{"formula": "orthorhombic Mn3Al2B2", "sg": "Cmmm", "xc": "DFT-HSE06", "net moment [μB/atom]": 0.60}
{"formula": "tetragonal Ti2MnIr2CoAl2", "sg": "P-4m2", "case": "iron substituting for manganese (Fe_Mn), 1 in 4", "xc": "DFT-PBEsol", "substitution energy [eV]": -0.36}
{"formula": "cubic BaCaY4O8", "sg": "F-43m", "xc": "DFT-r2SCAN", "mean electron mass [m_e]": 0.47}
{"formula": "monoclinic BaLa2SnO6", "sg": "P21/c", "case": "titanium substituting for tin (Ti_Sn), 1 in 4", "xc": "DFT-HSE06", "substitution energy [eV]": -4.53}
{"formula": "hexagonal MoP", "sg": "P63/mmc", "case": "neutral phosphorus self-interstitial (P_i), under +1% of biaxial strain in the (0001) plane, 36-atom cell, P-rich", "xc": "DFT-r2SCAN", "remark": "doubtful: it includes the strain energy of another functional's geometry", "defect formation energy [eV]": 3.93}
{"formula": "TiPdGe", "sg": "P31m", "case": "Nb substituting for Pd, 1 in 9", "xc": "DFT-PBEsol", "substitution energy [eV]": 0.41}
{"formula": "tetragonal SiSe2", "sg": "P-4m2", "case": "two-dimensional (2D) nanosheet, 1 layer", "xc": "HSE06+D3", "cleavage energy [J/m2]": 0.18}
{"formula": "monoclinic CuMnBiSe3(010)", "sg": "P21/m", "case": "7.8 Å film", "xc": "DFT-HSE06", "remark": "not the ground state", "computed band gap [eV]": 1.63}
{"formula": "La2Lu4IrTe2", "sg": "Amm2", "xc": "DFT-r2SCAN", "remark": "doubtful: the cell and its end members may not have kept one structure", "energy of mixing from La6IrTe2 and Lu6IrTe2 in the P-62m structure [meV/atom]": 132.8}
{"formula": "hexagonal Zr4GaSnN2", "sg": "P-6m2", "xc": "optB88-vdW", "density of states within about 0.4 eV of the Fermi level [states/eV per atom]": 0.421}
{"formula": "Ca6AuAg", "sg": "I4/mmm", "case": "neutral Ar interstitial, 32-atom cell, from the pure elements", "xc": "DFT (LDA)", "remark": "doubtful: it includes the strain energy of another functional's geometry", "defect formation energy [eV]": 1.77}
{"formula": "orthorhombic CrRu2(100)", "sg": "Pnma", "case": "5.1 Å film", "xc": "DFT-r2SCAN", "work function [eV]": 4.63}
{"formula": "Sc2Bi2Sb2Te9", "sg": "Cm", "xc": "N12", "remark": "doubtful: differences from other cells or methods may come from unequal k-meshes, smearings or other settings", "mean electron mass [m_e]": 1.03}
{"formula": "tetragonal PdNi2Al3(101)", "sg": "P4/mmm", "case": "13.8 Å film", "xc": "HISS", "density of states within about 0.2 eV of the Fermi level [states/eV per atom]": 0.293}
{"formula": "hexagonal TaRu3", "sg": "P63/mmc", "case": "neutral tantalum-on-ruthenium antisite defect (Ta_Ru), 24-atom cell", "xc": "DFT-r2SCAN", "mean outward shift of the defect site's first shell of neighbours [Å]": 0.044, "largest shift of a host atom [Å]": 0.204}
{"formula": "orthorhombic Gd2SnS5", "sg": "Pbam", "xc": "DFT-r2SCAN", "computed widest gap near the Fermi level [eV]": 0.365, "computed gap between filled and empty levels [eV]": 0.365}
{"formula": "Hf2Ti2SSe7", "sg": "P3m1", "case": "neutral S-on-Se antisite (site 5 of 7), 36-atom cell", "xc": "r²SCAN+D3(BJ)", "mean outward shift of the defect site's first shell of neighbours [Å]": -0.032, "largest shift of a host atom [Å]": 0.033}
{"formula": "MoCr8", "case": "(101) film, about 8 Å thick ({310} on the underlying cubic axes), with W for the outermost Cr", "xc": "HLE17", "density of states within about 0.2 eV of the Fermi level [states/eV per atom]": 1.107}
{"formula": "BaHfS3", "sg": "R-3c", "case": "(10-10) surface, 4.1 Å film", "xc": "DFT-HSE06", "mean distance to the nearest neighbour [Å]": 2.500, "distance between the film's outermost nuclei [Å]": 3.332, "shortest distance between two atoms [Å]": 2.323}
{"formula": "triclinic Zn2Si2Bi3Sb", "sg": "P1", "xc": "DFT-PBEsol", "lattice constant a [Å]": 6.178, "lattice constant b [Å]": 6.222, "lattice constant c [Å]": 7.484, "density [g/cm³]": 6.641, "mean distance to the nearest neighbour [Å]": 2.634, "mean distance from Sb to its 4 nearest neighbours [Å]": 2.604}
{"formula": "orthorhombic ScPt2Si(010)", "sg": "Cmcm", "case": "9.8 Å film", "xc": "vdW-DF-cx", "density of states within about 0.2 eV of the Fermi level [states/eV per atom]": 0.330}
{"formula": "Pd2AuCuSn4", "case": "(10-10) film, about 11 Å thick, with Pb for the outermost Sn", "xc": "DFT-HSE06", "density of states within about 0.2 eV of the Fermi level [states/eV per atom]": 0.398}
{"formula": "Y3GeTe2", "sg": "Immm", "case": "neutral Y vacancy (site 2 of 2), 30-atom cell, from the pure elements", "xc": "MACE-MPA-0 (machine-learned potential)", "defect formation energy [eV]": 2.31}
{"formula": "trigonal In6P5Sb", "sg": "P3m1", "case": "neutral phosphorus vacancy defect (Vac_P) (site 3 of 5), 36-atom cell, from the pure elements", "xc": "SevenNet-l3i5 (machine-learned potential)", "defect formation energy [eV]": 1.97}